Fe7GaAl4 [P-3m1, No. 164], Sn_{Al} defect (next to 1 Al, 10 Fe and 3 Ga), 1 in 12 by GGA-PBEsol => lattice parameter a 4.059 Å, unit-cell edge length c 10.19 Å, average bond length at the dopant site (14 nearest neighbors) 2.719 Å, relative change in volume per atom 1.841 %
Ta2NiAl3 [R-3m, No. 166], In_{Al} defect, 1 in 12 by r²SCAN => lattice parameter a 5.110 Å, unit-cell edge length c 11.83 Å, average bond length at the dopant site (6 nearest neighbors) 2.588 Å, relative change in volume per atom 1.808 %
RaSr2F6 [I4/mmm, No. 139] by HSE => lattice parameter a 4.225 Å, unit-cell edge length c 18.24 Å, density 5.257 g/cm3, nearest-neighbor distance averaged over all atoms 2.569 Å, min. internuclear distance 2.546 Å
HfTi4NbN6 [Pm], Sn substituting for Ti (site 4 of 4), 1 in 8 by r²SCAN => lattice parameter a 5.356 Å, cell parameter along the b axis 3.106 Å, unit-cell edge length c 7.487 Å, average bond length at the dopant site (6 nearest neighbors) 2.176 Å, relative change in volume per atom 2.908 %
UCuP2 [I4/mmm, No. 139], As_{P} defect (4-fold site), 5% As by GGA-PBEsol => lattice parameter a 3.731 Å, unit-cell edge length c 18.24 Å, average bond length at the dopant site (4 nearest neighbors) 2.466 Å, relative change in volume per atom 0.703 %
Ta3AsP2 [P-6m2, No. 187] by r²SCAN => lattice parameter a 3.345 Å, unit-cell edge length c 10.09 Å, density 11.55 g/cm3, nearest-neighbor distance averaged over all atoms 2.544 Å, min. internuclear distance 2.526 Å
calcium tungstate [C2/c, No. 15], Ta_{Ca} defect, 1 in 4 by r²SCAN => lattice parameter a 7.286 Å, cell parameter along the b axis 10.86 Å, unit-cell edge length c 5.102 Å, average bond length at the dopant site (8 nearest neighbors) 2.139 Å, relative change in volume per atom -9.752 %
ordered HfSe1.2Te0.8, Br_{Te} defect (site 3 of 4) in a sheet, 1 in 8 by GGA-PBEsol => lattice parameter a 3.761 Å, cell parameter along the b axis 16.40 Å, distance between the outermost atomic planes 3.961 Å, average bond length at the dopant site (3 nearest neighbors) 2.788 Å, per-atom area change ΔA/A_0 -0.281 %